Computed values

crystal	system	theory	remark	result
16-formula-unit anatase TiO2 cell containing 1 Sc_Ti and 1 F_O	Pmm2 symmetry, lowest in energy of the configurations tested, relaxed at zero stress	r2SCAN+rVV10	not checked against measurements	O weight at the valence band maximum (VBM) 0.96; Ti contribution to the conduction band minimum 0.97
rutile TiO2 with 2 Ga for Ti and 1 O vacancy in 24 formula units	lowest arrangement found, stress-free, space group Amm2	r2SCAN+rVV10	not checked against measurements	O weight at the valence band maximum (VBM) 0.98; Ti contribution to the conduction band minimum 0.92; O contribution to the conduction band minimum 0.05
anatase TiO2 supercell of 8 formula units with 2 Ti replaced by In and 1 O vacancy	most favorable arrangement found, P1 symmetry, no external stress	r2SCAN+rVV10	not checked against measurements; the anatase cell is probably only metastable; the anatase cell is partly reconstructed	O weight at the valence band maximum (VBM) 0.93; Ti contribution to the conduction band minimum 0.95
anatase-type TiO2 with Ti-site co-doping by 1 Sc and 1 V per 8 formula units	lowest-energy arrangement identified, zero stress, space group P-42m	r2SCAN+rVV10	not checked against measurements	O weight at the valence band maximum (VBM) 0.97; V contribution to the conduction band minimum 0.74; Ti contribution to the conduction band minimum 0.11; O contribution to the conduction band minimum 0.08; Sc contribution to the conduction band minimum 0.06
rutile TiO2 with 1 Dy for Ti and 1 Ta for Ti in 8 formula units	lowest arrangement found, stress-free, space group Cm	r2SCAN+rVV10	not checked against measurements; 4f levels left out	O weight at the valence band maximum (VBM) 0.98; Ti contribution to the conduction band minimum 0.92
perovskite-structured CaTiO3	coherent (001) film in the Pm phase at -2% in-plane strain	r2SCAN+rVV10	not checked against measurements	O weight at the valence band maximum (VBM) 0.94; Ti contribution to the conduction band minimum 0.93; O contribution to the conduction band minimum 0.05
perovskite SrTiO3 with 1 Sc for Ti and 1 Ta for Ti in 4 formula units	lowest arrangement found, stress-free, space group P1	r2SCAN+rVV10	not checked against measurements; its symmetry isn't settled	O weight at the valence band maximum (VBM) 0.97; Ti contribution to the conduction band minimum 0.92; O contribution to the conduction band minimum 0.06
coherent, periodic (001) multilayer of perovskite-phase SrTiO3 and LaAlO3	alternating 3 and 1 cation layers, stress-free, space group P4bm	r2SCAN+rVV10	not checked against measurements	O weight at the valence band maximum (VBM) 0.95; Ti contribution to the conduction band minimum 0.95